DFT results

reduced-density amorphous InGaZnO4 (ρ = 4.75 g cm⁻³), Zn atom (bonded to 4 O; 2.44 Å from the defect) at interstitial H (charge -1; as a hydroxyl; nearest metals Zn at 2.4 Å, In at 2.5 Å, Zn at 2.5 Å, Zn at 2.9 Å and Ga at 3.1 Å)
functional: r2SCAN
remark: such values missed their lab check; a learned potential made the glass; metals trap two of the electrons, and in HSE06 such forms are almost never as stable as charge +1; the sign means little, as η is near 1
⁶⁷Zn C_Q: 12.1 MHz
EFG asymmetry parameter η: 0.98